At the r²SCAN+rVV10 with HSE06 band edges level, Ni(111) on CaO(110) (rock salt structure) shows a Schottky barrier to the conduction band of 2.37 eV. At the r²SCAN+rVV10 with HSE06 band edges level, I4/mmm KAgO(211)/P$\bar{1}$ CaGe$_{2}$O$_{5}$(10$\bar{1}$) shows an E$_{v}$(KAgO) - E$_{v}$(CaGe$_{2}$O$_{5}$) of 1.50 eV and an E$_{c}$(KAgO) - E$_{c}$(CaGe$_{2}$O$_{5}$) of -0.21 eV. At the r²SCAN+rVV10 with HSE06 band edges level, F$\bar{4}$3m ZnSe(110)/Pnma NdRhO$_{3}$(001) (remark: 4f levels left out) shows an E$_{v}$(ZnSe) - E$_{v}$(NdRhO$_{3}$) of -0.08 eV and an E$_{c}$(ZnSe) - E$_{c}$(NdRhO$_{3}$) of -0.01 eV. According to r²SCAN+rVV10 with HSE06 band edges, F$\bar{4}$3m CdTe(110)/P$\bar{4}$m2 HgCdTe$_{2}$(100) [zincblende (110)], lattice match 2 (remark: not checked against measurements) has an E$_{v}$(CdTe) - E$_{v}$(HgCdTe$_{2}$) of -0.23 eV and an E$_{c}$(CdTe) - E$_{c}$(HgCdTe$_{2}$) of 0.62 eV. At the r2SCAN level, a crystalline Tc$_{3}$Ta gate on a-HfO$_{2}$, interfacial oxygen 2 nm⁻² (remark: a learned potential made the glass; this method failed its lab check) shows an eWF of 4.267 eV. According to r2SCAN, IrSi(001)/Si(111) interface with B substituted for Si (0.65×10¹⁴ per cm²) (remark: another sort of site lies lower; the Fermi level reaches a band edge; an idealized interface; this method failed its lab check) has an n-type SBH modulation by the interfacial dopant, relative to the undoped contact of 0.15 eV. According to r²SCAN+rVV10, Pnma YFeO$_{3}$(110) on a R$\bar{3}$ NiTiO$_{3}$(10$\bar{1}$1) substrate has an ideal work of separation of 2.27 J/m2, a shortest distance across the interface of 1.91 Å and an interface dipole Δ of -1.12 eV. At the r²SCAN+rVV10 level, F$\bar{4}$3m InP(110) on an Amm2 BaTiO$_{3}$(010) substrate shows an ideal work of separation of 1.12 J/m2, a shortest distance across the interface of 2.22 Å and an interface dipole Δ of 1.56 eV. According to r²SCAN+rVV10 with HSE06 band edges, an Os(0001)/WO$_{3}$(001) (monoclinic tungsten trioxide structure) stack has a Schottky barrier to the conduction band of 0.32 eV. At the r²SCAN+rVV10 with HSE06 band edges level, P2/c InTaO$_{4}$(010)/Fd$\bar{3}$m C(100) shows an E$_{v}$(InTaO$_{4}$) - E$_{v}$(C) of -2.94 eV and an E$_{c}$(InTaO$_{4}$) - E$_{c}$(C) of -2.88 eV. According to r²SCAN with HSE06 band edges, Au on CdTe(001) (remark: this method failed a lab check: a barrier's change between two contacts on one III–V crystal; this method failed a lab check: a barrier's change between two nitrides or other such compounds on Si or Ge) has a Schottky barrier to the conduction band of 0.43 eV and a Schottky barrier to the valence band of 0.82 eV. Experiment gives Au on CdTe a Schottky barrier for electrons of 0.71 eV (298 K, vacuum-cleaved surface, capacitance intercept) and a Schottky barrier for holes of 0.73 eV (p-type). According to r²SCAN+rVV10 with HSE06 band edges, R$\bar{3}$ CaPtF$_{6}$(01$\bar{1}$2)/R$\bar{3}$c AlF$_{3}$(10$\bar{1}$1) has an E$_{v}$(CaPtF$_{6}$) - E$_{v}$(AlF$_{3}$) of 2.82 eV and an E$_{c}$(CaPtF$_{6}$) - E$_{c}$(AlF$_{3}$) of -3.28 eV.